Calculated properties

With ωB97M-V//PBE0-D3(BJ), we obtain for the gas-phase reaction [RhCl(CO)2]2 → 2 RhCl(CO)2 (remark: not checked against measurements) a dissociation enthalpy ΔH at 298 K of 247.8 kJ mol⁻¹, a Gibbs free energy change of the reaction at 298 K and 1 bar of 186 kJ mol⁻¹, a Gibbs free energy change of the reaction at 500 K and 1 bar of 142 kJ mol⁻¹ and a Gibbs free energy change of the reaction at 700 K and 1 bar of 99 kJ mol⁻¹.
Calculations on the gas-phase reaction [InCl2(OtBu)]2 → 2 InCl2(OtBu) with ωB97M(2)//PBE0-D3(BJ) (remark: not checked against measurements) yield a dissociation enthalpy ΔH at 298 K of 263.4 kJ mol⁻¹.
With ωB97M(2)//PBE0-D3(BJ), we obtain for the gas-phase reaction [YCl3]2 → 2 YCl3 (remark: not checked against measurements) a dissociation enthalpy ΔH at 298 K of 215.5 kJ mol⁻¹.
Calculations on the gas-phase reaction Cu2(Me-amd)2 → 2 Cu(Me-amd) (Me-amd: N,N'-dimethylacetamidinate) with r2SCAN+rVV10//PBE0-D3(BJ) (remark: not checked against measurements) yield a ΔH_diss at 298 K of 467.4 kJ mol⁻¹.
With PBE0-D3(BJ), we obtain for the gas-phase reaction [Zr(SMe)4]2 → 2 Zr(SMe)4 (remark: not checked against measurements) a dissociation enthalpy ΔH at 298 K of 200.2 kJ mol⁻¹ and a reaction entropy at 298 K and 1 bar of 276 J/(mol K).
With ωB97M(2)//PBE0-D3(BJ), we obtain for the gas-phase reaction [InBr]2 → 2 InBr a dissociation enthalpy ΔH at 298 K of 83.4 kJ mol⁻¹.
Calculations on the gas-phase reaction [Sr(OH)2]2 → 2 Sr(OH)2 with ωB97M-V//PBE0-D3(BJ) (remark: not checked against measurements) yield a dissociation enthalpy ΔH at 298 K of 248.8 kJ mol⁻¹, a Gibbs free energy change of the reaction at 298 K and 1 bar of 204 kJ mol⁻¹, a Gibbs free energy change of the reaction at 500 K and 1 bar of 172 kJ mol⁻¹ and a Gibbs free energy change of the reaction at 700 K and 1 bar of 142 kJ mol⁻¹.
Calculations on the gas-phase reaction [Ge(OEt)2]2 → 2 Ge(OEt)2 with ωB97M(2)//PBE0-D3(BJ) (remark: not checked against measurements) yield a dissociation enthalpy ΔH at 298 K of 106.1 kJ mol⁻¹.